Cd₂Fr₂O₃ (space group No. 12)
functional: r²SCAN
electron density of states mass: 0.25 m_e
effective density of conduction states at 300 K: 3.1e+18 per cm³
distance to the next conduction band: 2.53 eV
hole mass: 2.1 m_e
hole density of states mass: 2.9 m_e
effective density of valence states at 300 K: 1.3e+20 per cm³

BaHfO₄Sr (space group No. 107)
functional: r²SCAN
shear modulus: 60.5 GPa
Young's modulus: 156 GPa
Poisson ratio: 0.29
density: 6.94 g/cm³
hydrostatic bulk modulus: 125 GPa
universal anisotropy index: 0.75

AlFeH₆Li (space group No. 173)
functional: r²SCAN
calculated least direct gap: 1.77 eV

K6PbBr8 (space group R-3)
functional: r²SCAN+rVV10
calculated least direct gap: 4.46 eV
calculated band gap with spin-orbit coupling: 3.62 eV

C16H28N10NiO10 (space group P-1)
functional: r²SCAN+rVV10
electron mass (at 16° from a): 20 m_e

AuNb₂Pt (space group No. 139)
functional: r²SCAN
calculated band gap with spin-orbit coupling: 0.00 eV

Ba₂GaLiO₄ (space group No. 11)
functional: r²SCAN
mean electron mass: 0.81 m_e

Ba3Pt7Sn2 (space group R-3m)
functional: r²SCAN
mean Bader charge (Ba): 1.28 e
mean Bader charge (Pt): -0.75 e
mean Bader charge (Sn): 0.72 e